Simulation summary

- O9 Sn1 Sr3 Ti2 in P$\bar{3}$m1, #164: PBEsol formation energy -2.93 eV per atom
- Al1 Zn3 in R$\bar{3}$m, #166, +3% isotropic strain within the (0001) plane: r2SCAN cell length a 5.751 Å, lattice constant c 6.356 Å, D$_{calc}$ 6.105 g/cm3, avg. NN distance r$_{NN}$ 2.692 Å, distance from zinc to the closest atom in its first coordination shell 2.692 Å, longest center-to-vertex distance in the Zn coordination polyhedron 2.876 Å
- Mo2 Ta3 V1 in P4/mmm, #123: MACE-MPA-0 (machine-learned potential) elastic tensor component C$_{44}$ 40.84 GPa, Hill-averaged Poisson ratio 0.374, longitudinal wave speed c$_{L}$ in a polycrystal 4.954 km s⁻¹, isotropic aggregate V$_{S}$ 2.223 km s⁻¹, elastic-constant Debye temperature T$_{D}$ 292.8 K
- As1 Co4 Ni4 P3 in I4mm, #107, P = 5 GPa: PET-OMAD-S (machine-learned potential) softest optical mode frequency at q = 0 (negative if unstable) 67.57 1/cm
- Cd3 S3 Te1 Zn1 in Pm, #6: LDA conduction-band effective mass 0.10 m0
- Ge2 Ti3 Zr1 in I4mm, #107: optB88-vdW formation energy -0.61 eV per atom
- YZn2Al2 in Fmmm: r2SCAN+rVV10 computed energy gap 0.00 eV
- KNbO3 in P4mm, -1.5% uniaxial strain along [001]: HSE06 computed minimum direct band gap 3.862 eV
- K2 Na1 P1 in Fm$\bar{3}$m, #225: PET-MAD-S 1.6 (machine-learned potential) atomic volume 29.3 Å3/atom
- In4 Ir1 Pt1 Sr2 in Amm2, #38: PET-OMat-S (machine-learned potential) bulk modulus K 51 GPa
- Fe1 Ir3 in P4/mmm, #123: r2SCAN atomic volume 13.8 Å3/atom
- BaLaZn2Si2 in C2/m: HSE06 atomic volume 24.8 Å3/atom
- B1 S1 in R3m, #160: HSE06 (remark: doubtful: it includes the strain energy of another functional's geometry) formation energy -0.45 eV per atom
- Ge1 Te2 in Fdd2, #43, -1.5% isotropic strain within the (001) plane: WC computed minimum direct band gap 0.624 eV
- CaPdAu6 in I4/mmm: PBEsol (remark: without LO-TO splitting) highest optical phonon frequency at Γ 250 1/cm
- LaCu4Ag2 in I4/mmm: r2SCAN phonon-limited basal-plane resistivity at 300 K 50.96 μΩ cm, c-axis ρ$_{e}$-ph at 300 K 59.54 μΩ cm, e-ph coupling constant 1.061, 300 K electron mean free path 2.381 nm